First-principles data

## BP3N6 (space group No. 1)
r²SCAN results
formation energy from the elements: -0.55 eV per atom

## Cs2C2O5 (space group No. 4)
r²SCAN results
formation energy from the elements: -1.75 eV per atom

## ordered BiOI0.5Cl0.5 (space group No. 99)
r2SCAN+rVV10 results
formation energy from the elements: -1.29 eV per atom

## NbBS (space group No. 187)
r2SCAN+rVV10 results
formation energy from the elements: -1.06 eV per atom

## Li2Fe4O7 (space group No. 5)
r2SCAN+U results
formation energy from the elements: -1.77 eV per atom

## KAlCr2O8 (space group R-3)
r²SCAN results
formation energy from the elements: -2.21 eV per atom

## Na2Ni3O6 (space group No. 12)
r2SCAN+rVV10 results
formation energy from the elements: -1.35 eV per atom

## Cs3Cr3Bi7Sb2 (space group P1)
r²SCAN results
formation energy from the elements: -0.18 eV per atom

## MnVBO4 (space group No. 62)
r²SCAN results
formation energy from the elements: -2.43 eV per atom

## Na2SrSnTe4 (space group I-42m)
r2SCAN+rVV10 results
formation energy from the elements: -0.97 eV per atom

## Eu2H3Cl (space group No. 164)
r²SCAN results
formation energy from the elements: -1.22 eV per atom

## LiSnN (space group R3m)
r²SCAN results
formation energy from the elements: -0.25 eV per atom